Calculated properties

Within r²SCAN-D4//ωB97X-D3(BJ), the gas-phase dissociative ionization e⁻ + AlH3(SMe2) → AlH2(SMe2)⁺ + H + 2 e⁻ (remark: not checked against measurements) is found to have a thermochemical onset at 0 K of 9.12 eV.
Within r²SCAN+rVV10, the etch step (*O)3SiF + Cl2(g) → (*O)2SiClF + *OCl (Cl2 breaking the Si-O back bond) on a-SiO2 with 4.1 surface OH sites per nm² (at the Si that starts bonded to F at 1.58, O at 1.60, O at 1.61 and O at 1.63 Å, whose 1.63 Å bond breaks, 1.45 nm² cell) (remark: this method missed its lab check on barriers; a lower path may exist; one patch of a glass that a learned potential made; one site of one small amorphous model; the reference surface relaxed to a lower form; the surface is metastable, as it has a lower form) is found to have an activation energy from the adsorbed state of 3.23 eV, a ΔETS vs. isolated reactants of 2.79 eV, a reverse activation energy of 2.17 eV and an overall activation energy (maximum energy increase from any state to any subsequent state) of 3.23 eV.
Within ωB97M-V//ωB97X-D3(BJ), the gas-phase dissociative electron attachment e⁻ + MgCl(NEt2) → MgCl⁻ + NEt2 (remark: not checked against measurements) is found to have a thermochemical onset at 0 K of 1.43 eV.
Within DFT-r2SCAN, Co on Cu's site in CuAl in C2/m (the 4i Cu site whose nearest neighbor is Al at 2.38 Å, cell with β = 125°) is found to have a relaxation volume V_rel calculated with a supercell of 240 lattice sites of -2.5 Å^3, a shortest defect–Al distance of 2.31 angstrom and a Bader charge of the Co defect atom of -2.95 e.
Within rev-vdW-DF2, RuI2 adsorbed on Al-terminated RuAl(100) is found to have a smallest bond length between Ru of the adsorbate and Al of the surface of 2.50 angstrom, a nearest-neighbor distance from adsorbate Ru to surface Ru of 3.05 angstrom, a smallest bond length between I of the adsorbate and Al of the surface of 2.88 angstrom and a Ru–I bond distance in the adsorbate of 2.70 angstrom.
the reaction MoCl* → Mo* + Cl* on Mo/N-terminated β-Mo2N(001) was studied in harmonic transition-state theory on rev-vdW-DF2 (remark: this method missed its lab check on barriers), where its log10 of the forward rate constant in s⁻¹ at 200 °C equals 6.4, its log10 of the forward rate constant in s⁻¹ at 300 °C equals 7.5, its log10 of the forward rate constant in s⁻¹ at 400 °C equals 8.2 and its log10 of the backward rate constant in site⁻¹ s⁻¹ at 300 °C and unit coverages equals 11.2.
Within DD-RSH-CAM, a Zn interstitial in anatase (TiO2) (remark: a lower state may be missing; this method missed its lab check) is found to have a (+2/+1) double donor level above the valence band of 4.24 eV and a (+2/+1) double donor level below the conduction band of 0.42 eV.
an N vacancy near the interface of pseudomorphic Al0.25Ga0.75N on GaN(0001) (1.6 Å into the Al0.25Ga0.75N from interface 2, the N face, (000-1), of GaN against Al0.25Ga0.75N, at a site bonded to 1 Al + 3 Ga) was studied in DFT-HSE06 (remark: one site in one model), where its net spin magnetic moment in charge state 0 equals 1 μ_B, its nearest Ga–Ga spacing across the vacancy for q = 0 equals 2.93 angstrom and its max. Hirshfeld spin per atom (Ga, q = 0) equals 0.20 μ_B.
TiO2 with a rutile-type crystal structure ((111) film strained 25% of the way to the lattice of RhO2, space group C2/m, the ideal rutile cell's axes a ≤ b, single domain at 0 K and fixed strain) was studied in r²SCAN+rVV10 with PBEsol's Born charges and ε∞ (remark: this method missed its lab check; its symmetry isn't settled; undoped rutile TiO2 comes out much too soft), where its mean static dielectric constant ε0 equals 297, its out-of-plane static dielectric constant equals 352, its static relative permittivity along the a axis equals 243, its εb(0) equals 243 and its zero-frequency relative permittivity for E ∥ c equals 405.
Within transition-state theory on r²SCAN+rVV10, MoCl5 adsorbed on a full inhibitor layer of methanesulfonic acid (bound by MeSO3H → CH3SO3* + ½ H2; 5.9 per nm²) on clean Mo(110) (1.54 nm² cell, gas at 10 Pa) (remark: not checked against measurements; each molecule is taken to wait as the bound ion; the adsorbed precursor is ionized, so this holds only at about one per cell; with estimated vibrations) is found to have a common logarithm of the fraction of sites occupied by the intact molecule at equilibrium at 400 °C, disregarding reactions of -2.5.
the dissociation of C2HF3O2 into H⁺ and C2F3O2⁻ in aqueous solution (ligand, in any protonation state: trifluoroacetate) was studied in ωB97M-V/SMD//B3LYP-D4 with 12 explicit outer waters (remark: the method's mean absolute error on like measurements is 1.1 log units; a species often fell apart among outer waters), where its acid dissociation constant (pKa) at 25 °C equals -0.3 and its standard Gibbs free energy of reaction at 25 °C equals -1.7 kJ mol⁻¹.
A Ga atom (neighbours O at 1.86, 1.89, 1.92, 1.97 and 2.05 Å; nearest metal Ga at 2.75 Å; 4.2 Å from the defect) at interstitial H (charge 0; as H on metal; nearest metals Zn at 1.6 Å, Ga at 3.5 Å, Ga at 4.1 Å, Ga at 4.2 Å and In at 4.4 Å) in InGaZnO4 (amorphous, low density, 4.75 g/cm³) was studied in DFT-r2SCAN (remark: a learned potential made the glass; this method's Ga and In couplings were 30 to 70% too small in two measured radicals; the isotropic part lacks core polarization; this form is never the stable one in HSE06), where its isotropic component of the ⁶⁹Ga hyperfine coupling tensor equals -29.9 MHz, its ⁶⁹Ga principal HFCC (smallest in magnitude) equals -28.2 MHz, its ⁶⁹Ga hyperfine principal value (intermediate in magnitude) equals -30.6 MHz and its largest-magnitude ⁶⁹Ga A-tensor principal component equals -31.0 MHz.
An In atom (bonded to 6 O; 2.70 Å from the defect) at interstitial H (charge -1; as a hydroxyl; nearest metals Ga at 2.7 Å, In at 2.7 Å, In at 2.8 Å, In at 2.9 Å and In at 3.1 Å) in amorphous In-Ga-Zn oxide (In:Ga:Zn = 2:2:1) was studied in LAK on r²SCAN geometries (remark: such values missed their lab check, which had only other elements; a learned potential made the glass; metals trap two of the electrons, and in HSE06 such forms are almost never as stable as charge +1), where its C_Q(¹¹⁵In) equals 290 MHz.
wz-GaN with a cation-site Gd concentration of 16.7% (stress-free, one quasi-random Ga40Gd8N48 cell) was studied in DFT-HSE06 (remark: this method missed its lab check; 4f levels left out), where its calculated band gap Eg (counting any defect levels) equals 3.06 eV.
Within DFT-r2SCAN, a Sb substitutional on Si in β-Si3N4 (in its lowest form at each charge) (remark: not checked against measurements) is found to have a (+1/-1) transition level above the valence band of 2.19 eV, a rate of change with pressure of ET − EV for the (+1/-1) level of -2 meV/GPa and a ∂(E_CBM − ε(+1/-1))/∂P of 17 meV/GPa.
wz-AlN with a cation-site Lu concentration of 16.7% ((0001) film at +1% biaxial strain, one quasi-random Al40Lu8N48 cell) was studied in DFT (LDA) (remark: the same calculation in r2SCAN+rVV10 missed its lab check), where its square of the thickness-mode electromechanical coupling factor kt equals 16.8 %.